Calculated properties

| crystal | symmetry | system | functional | elastic strain energy [meV/atom] | uniaxial normal stress (compression negative) [GPa] |
|---|---|---|---|---|---|
| W | Im-3m, cubic | under uniaxial strain of -2.25% in the [111] direction, other dimensions fixed | EAM (force field) | 17.93 | -22.51 |